Simulation summary

With RPBE//rev-vdW-DF2, we obtain for CH on the (100) surface of iridium (remark: the same calculation in rev-vdW-DF2 missed its lab check) a formation energy w.r.t. CH₄(g) + H₂(g) of 0.57 eV.
With r2SCAN+rVV10//rev-vdW-DF2, we obtain for RhO(chd) adsorbed on Rh(100) (chd: 1,3-cyclohexadiene) (remark: the same calculation in rev-vdW-DF2 missed its lab check) an E_form using solid Rh and CH₄, H₂O and H₂ gases as references of 5.50 eV.
With optB88-vdW//rev-vdW-DF2, we obtain for atomic Si adsorbed on Al/Cu-terminated θ-CuAl2(101) (remark: the same calculation in rev-vdW-DF2 missed its lab check) a formation energy w.r.t. SiH₄(g) + H₂(g) of 0.11 eV.